First-principles data

crystal	case	theory	remark	result
non-defect Si–Si bond near the interface of Si(001) covered by Si₄O₅N₂	0.1 Å into the amorphous Si4O5N2 from interface 2, at a site bonded to 1 N + 3 Si	TASK	one site in one model; shallow levels aren't counted; a lower state of another sort isn't counted	thermodynamically stable charge state across the entire band gap of Si 0.00 e
amorphous form of ZrF₄	reaction Zr(CH3)* + F* + CH4(g) → Zr(CH3)2* + HF(g) at a top Zr atom (originally bonded to 6 F), 1.39 nm² cell	RPBE//r2SCAN+rVV10	not checked against measurements; one site of one small amorphous model	ligand-uptake reaction energy 2.44 eV
amorphous InGaZnO_x (In/Ga/Zn molar ratio 5/1/6)	O atom (bonded to 2 In and 2 Zn; 2.96 Å from the defect) at an O vacancy (charge 0; the missing O was bonded to 1 In and 3 Zn; nearest metals In at 1.5 Å, Zn at 1.8 Å, Zn at 1.9 Å, Zn at 2.6 Å and Zn at 3.0 Å)	r2SCAN	such values missed their lab check; a learned potential made the glass	¹⁷O quadrupolar coupling constant C_Q -2.94 MHz; EFG asymmetry parameter η 0.52
indium gallium oxide (amorphous, 3 In per 1 Ga)	In atom (bonded to 6 O; 3.68 Å from the defect) at interstitial H (charge -1; as H on metal; nearest metals In at 1.8 Å, In at 2.0 Å, Ga at 2.4 Å, In at 2.9 Å and In at 3.5 Å)	r2SCAN	such values missed their lab check, which had only other elements; a learned potential made the glass; usually not the lowest form at this charge; includes a lasting rearrangement of the glass	¹¹⁵In C_Q 113 MHz; EFG asymmetry parameter η 0.69
gaseous ScCl2(NEtMe)⁺	doublet, rearranged, cation of: dichloro(ethylmethylamido)scandium	ωB97X-D3(BJ)	-	zero-point vibrational energy 3.035 eV
(011̄2) GaF₃ at the fivefold site	reaction Ga* + 3 F* + Si(CH3)3(OCH3)(g) → Ga vacancy + GaF2(OCH3)(g) + SiF(CH3)3(g) at a top Ga atom (originally bonded to 5 F), 2.01 nm² cell	HSE06-D3(BJ)//r2SCAN+rVV10	r2SCAN+rVV10 missed its lab check on which materials etch	total reaction energy per atom removed 3.92 eV
amorphous InGaZnO_x (In/Ga/Zn molar ratio 1/3/2)	In atom (bonded to 5 O; 3.99 Å from the defect) at an O vacancy (charge 0; the missing O was bonded to 1 In, 1 Ga and 1 Zn; nearest metals Ga at 1.4 Å, Zn at 1.6 Å, In at 2.4 Å, Ga at 3.1 Å and In at 3.4 Å)	LAK on r2SCAN geometries	such values missed their lab check, which had only other elements; a learned potential made the glass	¹¹⁵In C_Q 188 MHz
CH substituting for Te in freestanding single-layer GaTe	-	HSE06	the spin is unsure; such sites, shapes and spins missed their lab check	N_↑ − N_↓ (q = +1) 2 μB
amorphous In-Ga-Zn oxide (In:Ga:Zn = 1:3:6)	O atom (bonded to 3 Zn; to 1 In and 2 Zn without the defect; 2.94 Å from the defect) at an O vacancy holding one H (charge -1; as H on metal; the missing O was bonded to 1 In, 1 Ga and 2 Zn; nearest metals Ga at 1.9 Å, Zn at 2.0 Å, Zn at 2.3 Å, In at 2.9 Å and Zn at 3.5 Å)	HSE06 on r2SCAN geometries	such values missed their lab check; a learned potential made the glass; it may ionize in a larger cell; metals trap two of the electrons, and in HSE06 such forms are almost never as stable as charge +1	¹⁷O quadrupolar coupling constant C_Q 5.34 MHz
Zn in place of one Si atom 2.5 Å below the Si-terminated tetragonal MoSi2(112) surface	-	r2SCAN+rVV10 on rescaled rev-vdW-DF2 geometries	the same calculation in rev-vdW-DF2 missed its lab check on pure metals	substitution energy E_sub (Zn on the Si site, elemental solid reference states) 1.08 eV; segregation energy relative to the equivalent site 4.4 Å below the surface (negative if this site is favored) -0.10 eV
SiF₃I_ad → SiF₂I_ad + F_ad on PtSi (011) (Si-terminated, axes b < a < c)	-	RPBE//rev-vdW-DF2	not checked against measurements	reaction energy for separately adsorbed reactants and products -1.18 eV
Si (elemental silicon)	defect pair of a substitutional Ga atom and a Li interstitial defect (Ga_Si–Liᵢ), charge 0, atom: Ga with 4 Si at 2.34 to 2.44 Å and 1 Li at 2.39 Å, part of the defect	HSE06 ΔSCF on r2SCAN geometries	such values missed their lab check, which had only other elements; one k-point can split like atoms by about 0.3 eV	Ga 2p core-level binding energy shift relative to substitutional Ga on the Si site in charge state -1 0.59 eV